We ran RPBE-D3//r2SCAN+rVV10 on SiH(NMe2)3 adsorbed on dried amorphous SiO2, with strained, exposed Si and 1.4 free OH per nm² (coverage 0.69 per nm², reacted: split into SiC4H13N2 (on O) and C2H6N (on Si), 1 Si-N bond opened) (remark: the same calculation in r2SCAN+rVV10 missed its lab check; one small patch, and a learned potential made the glass; the surface is metastable, as it has a lower form; other products may be lower) and found that its adsorption energy of the reacted state relative to the gas-phase molecule (negative if exothermic) is -3.39 eV.

When Al(CH₃)F₂* dissociation into AlF₂* and CH₃* on the Al/Ni-terminated NiAl(110) surface is calculated with optB88-vdW//rev-vdW-DF2 (remark: this method puts whole depositions too far uphill), the reaction energy relative to isolated adsorbed species, without coadsorbate interactions is 0.80 eV.